Computed values

* the gas-phase ligand exchange Si(CH3)2(OCH3)2 + Al(CH3)3 → Si(CH3)3(OCH3) + Al(CH3O)(CH3)2: ωB97X-D3(BJ) distance between the Si and O atoms of the reacting bond in the first reactant 1.65 Å, Mayer bond order of the reacting Si-O bond in the first reactant 1.15, Hirshfeld partial charge on the Si atom of the first reactant 0.47 e, r(Al-C) for the reacting bond of reactant 2 1.96 Å, Al-C Mayer BO (reacting bond, reactant 2) 1.05, Al Hirshfeld charge (reactant 2) 0.59 e
* m-ZrO2, Te substituting for O (Te_{O}), charge -1, spin 1/2, on the O site with 3 Zr at a mean 2.09 Å, about C1 symmetry, nucleus: Zr with 7 O at 2.04 to 2.30 Å, 3.07 Å from the atom with the most spin: HSE06 (remark: hardly checked against measurements for such a metal; much of the isotropic part may be the PAW potential's error; the isotropic part is numerically unsure by about 3 MHz; the orbital term is left out, and may be large; the isotropic part lacks core polarization) zirconium-91 principal hyperfine coupling (smallest in magnitude) 15.3 MHz, ⁹¹Zr hyperfine interaction tensor eigenvalue of second-largest magnitude 29.3 MHz, largest-magnitude principal value of the ⁹¹Zr hyperfine tensor 39.3 MHz
* elementary step RuCl4* → RuCl3* + Cl* on the Al-terminated (100) surface of RuAl at a preadsorbed Al coverage of 14.9 nm⁻², 1.07 nm² surface supercell: harmonic transition-state theory on RPBE//rev-vdW-DF2 (remark: an adsorbed state may be short-lived; the saddle has no imaginary mode on a rigid slab; the layer is metastable; the saddle is mainly another motion than the bond's breaking; may be too fast, as any rise to the separated fragments isn't counted) log10 of the forward rate constant in s⁻¹ at 200 °C 11.9, log10 of the forward rate constant in s⁻¹ at 300 °C 12.0, log10 of the forward rate constant in s⁻¹ at 400 °C 12.1
* interstitial H in amorphous InGaZnO4 (cooled at 270 K/ps), mean over sites: HISS + transition-state theory with r²SCAN prefactors (remark: a learned potential made the glass; not checked against measurements) log10(rate/s⁻¹) at T = 100 °C, Grotthuss-type proton hop from O to O with the lowest barrier, charge +1 4.0